| Crystal | System | Method | Remark | Binding energy Eb of the carbon 1s level with respect to the vacuum level of the surface without adsorbates (calibrated to one measured line) [eV] |
|---|---|---|---|---|
| dehydrated a-SiO2 surface carrying free OH groups (1.4 per nm²) alongside strained, exposed Si atoms | C atom (in C5H5Mg; bonded to H, 2 C and Mg; one of 5 alike) of reacted MgCp2 (split into C5H5Mg (on O) and C5H5 (on Si)), 0.69 nm⁻² coverage | HSE06 ΔSCF on r2SCAN+rVV10 geometries | its lab check passed, but had no case like this; one small patch, and a learned potential made the glass; the surface is metastable, as it has a lower form; other products may be lower | 290.32 |